Computed values

At the DD-PBE0 on HSE06 geometries level, Si_La in A-La₂O₃ (charge 0, spin 1/2, about Cs symmetry, nucleus: La with 7 O at 2.37 to 2.84 Å, 3.92 Å from the atom with the most spin) (remark: this charge is never the stable one; probably depends on the cell's size) shows a net spin on the atom (in its Voronoi cell) of 0.045 electrons.

At the r²SCAN+rVV10 level, the reaction Si-Si + H2S → Si-SH + H-Si of one molecule with one Si-Si bond in hydrogenated amorphous Si network (H₁₂Si₁₀₈) in which 10% of the atoms are H (at one 2.45 Å bond picked for a low product, with the attacked Si bonded to 1 H and 3 Si, and the leaving Si to 4 Si at angles of 109°, 119° and 122° to the bond) (remark: not checked against measurements; a learned potential made the glass; some cells of the glass have a lower form) shows an energy of the molecule beside the bond before it reacts (relative to the free gas and the empty glass) of -0.47 eV.